First-principles data

[DFT (PBE)] Fe3GeS4O (P-6m2), +1.2% biaxial strain in the (0001) plane: calculated band gap = 0.00 eV
[DFT (r2SCAN)] ScAl₂BN₄ (P3m1): calculated band gap = 2.76 eV
[DFT (LDA)] Cr3Si-type Mo₃Si: calculated band gap = 0.00 eV; vs observed: band gap = 0 eV (a metal, no gap)
[DFT (r2SCAN)] TlAlPAs (R3m): calculated band gap = 0.27 eV
[GLLB-SC] GeSi2N4 (R3m), at 2.5 GPa: calculated band gap = 4.66 eV
[GW (G₀W₀@PBEsol)] Sc₃AlN₄ (scandium aluminum nitride) (Pmmm), (100) biaxial strain, ε = +1.5%: calculated band gap = 1.27 eV
[DFT (PBEsol)] Au (Fm3̄m), under uniaxial strain of -1.6% in the [001] direction: calculated band gap = 0.00 eV; vs observed: unstrained Au (Fm-3m): band gap = 0 eV (a metal, no gap)
[HSE06@PBE] Sr₃ReH₇ (strontium rhenium hydride) (P6₃/mmc), under uniaxial strain of +3% in the [0001] direction: calculated band gap = 1.63 eV